Computed values

compound & symmetry & system & theory & average isomer shift relative to Ru metal [mm/s] \\
\hline
URuSb & P-62m & 99Ru Mössbauer spectrum & r2SCAN meta-GGA & -0.30 \\
Sc4NbRu5 & P4/mmm & 99Ru Mössbauer spectrum & r2SCAN meta-GGA & -0.08 \\
tetragonal Zr$_2$Ru$_5$GaB$_2$ & P4/mbm & 99Ru Mössbauer spectrum & r2SCAN meta-GGA & -0.25 \\
Y2Ru5InSi2 & P4/mbm & 99Ru Mössbauer spectrum & r2SCAN meta-GGA & -0.45 \\